Simulation summary

r2SCAN predicts that LiCo5Mn6Si12N24 (P1) has a maximum local magnetic moment of 3.81 μB and an energy of the lowest non-ferromagnetic order relative to the ferromagnetic state of -202 meV per magnetic atom.
r2SCAN gives ordered Ba$_{0.5}$Sr$_{0.5}$NiO$_2$ (I4/mmm) (remark: the magnetic order is undecided) a maximum local magnetic moment of 0.79 μB, a saturation magnetisation μ_0M_s of 0.18 T, a modulus of the electron spin polarization P(E$_F$) of 29 % and an energy of the lowest non-ferromagnetic order relative to the ferromagnetic state of 1 meV per magnetic atom.
r2SCAN predicts that SrW3 (P21/m) has a maximum local magnetic moment of 0.19 μB, a saturation magnetisation μ_0M_s of 0.00 T, a modulus of the electron spin polarization P(E$_F$) of 0.00 % and an energy of the lowest non-ferromagnetic order relative to the ferromagnetic state of -23 meV per magnetic atom.
r2SCAN gives ScFe (P6/mmm) a maximum local magnetic moment of 2.27 μB, a saturation magnetisation μ_0M_s of 0.00 T, a modulus of the electron spin polarization P(E$_F$) of 0.00 % and an energy of the lowest non-ferromagnetic order relative to the ferromagnetic state of -7 meV per magnetic atom.
r2SCAN+rVV10 predicts that PtAlCrSe$_4$ (P$\bar{3}$m1) (remark: the magnetic order is undecided) has a maximum local magnetic moment of 2.99 μB, a saturation magnetisation μ_0M_s of 0.24 T, a modulus of the electron spin polarization P(E$_F$) of 15 % and an energy of the lowest non-ferromagnetic order relative to the ferromagnetic state of 0.0 meV per magnetic atom.
r2SCAN+rVV10 gives V$_4$SiAs$_4$ (P2$_1$/m) a maximum local magnetic moment of 1.53 μB, a saturation magnetisation μ_0M_s of 0.00 T, a modulus of the electron spin polarization P(E$_F$) of 0.00 % and an energy of the lowest non-ferromagnetic order relative to the ferromagnetic state of -96 meV per magnetic atom.
r2SCAN predicts that TiFe2Ga4 (I4/mmm) has a maximum local magnetic moment of 2.93 μB, a saturation magnetisation μ_0M_s of 0.64 T, a modulus of the electron spin polarization P(E$_F$) of 7 % and an energy of the lowest non-ferromagnetic order relative to the ferromagnetic state of 6.7 meV per magnetic atom.
r2SCAN+rVV10 predicts that CoGaSn$_2$Sb$_3$ (P1) (remark: the magnetic order is undecided) has a maximum local magnetic moment of 0.74 μB, a saturation magnetisation μ_0M_s of 0.01 T and an energy of the lowest non-ferromagnetic order relative to the ferromagnetic state of 0.0 meV per magnetic atom.
r2SCAN+U gives Mn$_2$Au$_2$O$_5$ (P$\bar{1}$) a maximum local magnetic moment of 2.71 μB, a saturation magnetisation μ_0M_s of 0.00 T and an energy of the lowest non-ferromagnetic order relative to the ferromagnetic state of -2 meV per magnetic atom.
r2SCAN gives CrGa$_4$Ge (C2/m) a maximum local magnetic moment of 1.50 μB and an energy of the lowest non-ferromagnetic order relative to the ferromagnetic state of -14 meV per magnetic atom.
r2SCAN+U gives Ti$_3$VO$_8$ (C222) (remark: the magnetic order is undecided) a maximum local magnetic moment of 0.78 μB, a saturation magnetisation μ_0M_s of 0.08 T and an energy of the lowest non-ferromagnetic order relative to the ferromagnetic state of 0.0 meV per magnetic atom.
r2SCAN+U predicts that NbV7O8 (C2/m) has a maximum local magnetic moment of 2.13 μB and a saturation magnetisation μ_0M_s of 0.00 T.
r2SCAN predicts that Mn$_4$Fe$_5$ (P4/nmm) (remark: the magnetic order is undecided) has a maximum local magnetic moment of 3.80 μB, a saturation magnetisation μ_0M_s of 0.00 T, a modulus of the electron spin polarization P(E$_F$) of 0.00 % and an energy of the lowest non-ferromagnetic order relative to the ferromagnetic state of -106 meV per magnetic atom.
In the lab, Ni2FeGa (orthorhombic martensite) shows a saturation moment per atom of 0.792 μB (5 K). r2SCAN predicts that L10 Ni$_2$FeGa (I4/mmm) has a maximum local magnetic moment of 3.11 μB, a saturation magnetisation μ_0M_s of 1.04 T, a modulus of the electron spin polarization P(E$_F$) of 71 % and an energy of the lowest non-ferromagnetic order relative to the ferromagnetic state of 11 meV per magnetic atom.
r2SCAN gives KCaGd4YO5Cl6 (P3) (remark: the magnetic order is undecided) a maximum local magnetic moment of 6.88 μB, a saturation magnetisation μ_0M_s of 0.00 T and an energy of the lowest non-ferromagnetic order relative to the ferromagnetic state of -19 meV per magnetic atom.
r2SCAN gives V$_3$CrGe$_4$ (R3) (remark: the magnetic order is undecided) a maximum local magnetic moment of 2.49 μB, a saturation magnetisation μ_0M_s of 0.00 T, a modulus of the electron spin polarization P(E$_F$) of 0.00 % and an energy of the lowest non-ferromagnetic order relative to the ferromagnetic state of -3 meV per magnetic atom.